First-principles data

At the r2SCAN+rVV10 level, As2 S1 Sn6 Te3 (C2/m) shows a unscreened plasma energy of free electrons of 4.16 eV, a least unscreened plasma energy over polarisations of 3.71 eV, a lowest plasmon of 15.46 eV, a plasmonic quality −ε1/ε2 at 633 nm of 0.33, a sunlight absorbed by an opaque piece of 33 % and a daylight through a 10 nm film of 10 %.
At the r2SCAN+rVV10 level, Co1 Ru1 S2 (P$\bar{4}$m2) shows a unscreened plasma energy of free electrons of 3.58 eV, a least unscreened plasma energy over polarisations of 1.20 eV, a lowest plasmon of 21.98 eV, a sunlight absorbed by an opaque piece of 56 %, a daylight through a 10 nm film of 24 % and a width of hyperbolic range of 0.91 eV.
At the r2SCAN level, Al3 Y5 (I4/mcm) shows a unscreened plasma energy of free electrons of 2.33 eV, a least unscreened plasma energy over polarisations of 1.75 eV, a lowest plasmon of 13.00 eV, a plasmonic quality −ε1/ε2 at 633 nm of 0.17, a sunlight absorbed by an opaque piece of 43 % and a daylight through a 10 nm film of 32 %.
At the r2SCAN level, Co2 In3 La3 (C2/m) shows a unscreened plasma energy of free electrons of 2.65 eV, a least unscreened plasma energy over polarisations of 2.07 eV, a lowest plasmon of 12.44 eV, a sunlight absorbed by an opaque piece of 45 %, a daylight through a 10 nm film of 23 % and a width of hyperbolic range of 0.00 eV.
According to r2SCAN, Co3 Ni3 Ta2 (Pmmm) has a unscreened plasma energy of free electrons of 2.92 eV, a least unscreened plasma energy over polarisations of 2.74 eV, a lowest plasmon of 17.01 eV, a sunlight absorbed by an opaque piece of 39 %, a daylight through a 10 nm film of 9 % and a width of hyperbolic range of 0.00 eV.
According to r2SCAN, Nb5 Ta3 (P4/mmm) has a unscreened plasma energy of free electrons of 8.34 eV, a least unscreened plasma energy over polarisations of 8.09 eV, a lowest plasmon of 13.62 eV, a plasmonic quality −ε1/ε2 at 633 nm of 0.17, a sunlight absorbed by an opaque piece of 31 % and a daylight through a 10 nm film of 30 %.
At the r2SCAN level, Al1 Ni8 Sc3 (R3m) shows a unscreened plasma energy of free electrons of 2.97 eV, a least unscreened plasma energy over polarisations of 2.66 eV, a lowest plasmon of 12.34 eV, a plasmonic quality −ε1/ε2 at 633 nm of 0.45, a sunlight absorbed by an opaque piece of 36 % and a daylight through a 10 nm film of 25 %.
According to r2SCAN, Ba2 Ge1 Mg4 Si3 (P$\bar{4}$m2) has a unscreened plasma energy of free electrons of 4.24 eV, a least unscreened plasma energy over polarisations of 0.54 eV, a lowest plasmon of 11.85 eV, a sunlight absorbed by an opaque piece of 51 %, a daylight through a 10 nm film of 31 % and a width of hyperbolic range of 1.04 eV.
At the r2SCAN level, Nb5 Se8 Sn1 (C2/m) shows a unscreened plasma energy of free electrons of 1.76 eV, a least unscreened plasma energy over polarisations of 0.88 eV, a lowest plasmon of 21.18 eV, a sunlight absorbed by an opaque piece of 53 %, a daylight through a 10 nm film of 35 % and a width of hyperbolic range of 0.00 eV.
According to r2SCAN+rVV10, La4 Sn1 Te3 (I4/mmm) has a unscreened plasma energy of free electrons of 3.56 eV, a least unscreened plasma energy over polarisations of 3.40 eV, a sunlight absorbed by an opaque piece of 62 %, a daylight through a 10 nm film of 48 % and a mean interband ε2 from 800 to 2500 nm of 5.6.
At the r2SCAN level, Rh7 Sb6 Y4 (Im$\bar{3}$m) shows a unscreened plasma energy of free electrons of 2.49 eV, a lowest plasmon of 15.57 eV, a plasmonic quality −ε1/ε2 at 633 nm of 0.00, a sunlight absorbed by an opaque piece of 48 %, a daylight through a 10 nm film of 27 % and a mean interband ε2 from 800 to 2500 nm of 30.
At the r2SCAN level, Mn2AuS4 (Fd-3m) shows a unscreened plasma energy of free electrons of 1.94 eV, a lowest plasmon of 19.47 eV, a sunlight absorbed by an opaque piece of 58 %, a daylight through a 10 nm film of 41 % and a mean interband ε2 from 800 to 2500 nm of 20.
At the r2SCAN level, Sc2Rh3Ir3 (Pmmm) shows a unscreened plasma energy of free electrons of 5.44 eV, a least unscreened plasma energy over polarisations of 5.15 eV, a lowest plasmon of 11.96 eV, a plasmonic quality −ε1/ε2 at 633 nm of 0.76, a sunlight absorbed by an opaque piece of 29 % and a daylight through a 10 nm film of 19 %.
At the r2SCAN level, In12 La4 Ru1 (Im$\bar{3}$m) shows a unscreened plasma energy of free electrons of 3.24 eV, a lowest plasmon of 12.02 eV, a plasmonic quality −ε1/ε2 at 633 nm of 0.16, a sunlight absorbed by an opaque piece of 37 %, a daylight through a 10 nm film of 19 % and a mean interband ε2 from 800 to 2500 nm of 43.
According to r2SCAN, Ge1 Mo1 Pt2 Si2 (Pmc2$_1$) has a unscreened plasma energy of free electrons of 3.51 eV, a least unscreened plasma energy over polarisations of 2.38 eV, a lowest plasmon of 20.64 eV, a sunlight absorbed by an opaque piece of 53 %, a daylight through a 10 nm film of 26 % and a width of hyperbolic range of 0.08 eV.
At the r2SCAN level, Pd3 Se2 (R32) shows a unscreened plasma energy of free electrons of 3.42 eV, a lowest plasmon of 15.00 eV, a plasmonic quality −ε1/ε2 at 633 nm of 0.24, a sunlight absorbed by an opaque piece of 40 %, a daylight through a 10 nm film of 30 % and a width of hyperbolic range of 0.00 eV.
At the r2SCAN level, Ag4 F1 S2 (Cmcm) shows a unscreened plasma energy of free electrons of 2.84 eV, a least unscreened plasma energy over polarisations of 0.66 eV, an interband onset of 0.59 eV, a sunlight absorbed by an opaque piece of 65 %, a daylight through a 10 nm film of 80 % and a width of hyperbolic range of 1.16 eV.
At the r2SCAN level, C1 Sb2 Sc1 Y3 (Immm) shows a unscreened plasma energy of free electrons of 2.74 eV, a least unscreened plasma energy over polarisations of 2.51 eV, a lowest plasmon of 14.72 eV, a sunlight absorbed by an opaque piece of 59 %, a daylight through a 10 nm film of 46 % and a width of hyperbolic range of 0.00 eV.
At the r2SCAN level, Ga5 Ir1 Sr1 (P4/mmm) shows a unscreened plasma energy of free electrons of 5.06 eV, a least unscreened plasma energy over polarisations of 4.89 eV, a lowest plasmon of 13.62 eV, a plasmonic quality −ε1/ε2 at 633 nm of 0.54, a sunlight absorbed by an opaque piece of 37 % and a daylight through a 10 nm film of 23 %.
At the r2SCAN level, B1 Ni3 Zn1 (P6$_3$/mmc) shows a unscreened plasma energy of free electrons of 4.48 eV, a least unscreened plasma energy over polarisations of 3.76 eV, a lowest plasmon of 17.22 eV, a plasmonic quality −ε1/ε2 at 633 nm of 0.75, a sunlight absorbed by an opaque piece of 37 % and a daylight through a 10 nm film of 46 %.
At the r2SCAN level, Y2Ta2GeSi (P4mm) shows a unscreened plasma energy of free electrons of 3.48 eV, a least unscreened plasma energy over polarisations of 2.02 eV, a lowest plasmon of 16.75 eV, a sunlight absorbed by an opaque piece of 51 %, a daylight through a 10 nm film of 26 % and a width of hyperbolic range of 0.00 eV.
At the r2SCAN level, ZrNiAl2 (Cmcm) shows a unscreened plasma energy of free electrons of 3.44 eV, a least unscreened plasma energy over polarisations of 3.20 eV, a lowest plasmon of 17.05 eV, a plasmonic quality −ε1/ε2 at 633 nm of 0.00, a sunlight absorbed by an opaque piece of 46 % and a daylight through a 10 nm film of 24 %.
According to r2SCAN, Ga2 V1 Zr6 (P$\bar{6}$2m) has a unscreened plasma energy of free electrons of 2.68 eV, a least unscreened plasma energy over polarisations of 2.53 eV, a lowest plasmon of 16.13 eV, a plasmonic quality −ε1/ε2 at 633 nm of 0.08, a sunlight absorbed by an opaque piece of 41 % and a daylight through a 10 nm film of 23 %.
According to r2SCAN, Ga2 In1 Rh1 Sc4 (R$\bar{3}$m) has a unscreened plasma energy of free electrons of 3.64 eV, a lowest plasmon of 13.38 eV, a sunlight absorbed by an opaque piece of 46 %, a daylight through a 10 nm film of 30 %, a width of hyperbolic range of 0.00 eV and a mean interband ε2 from 800 to 2500 nm of 30.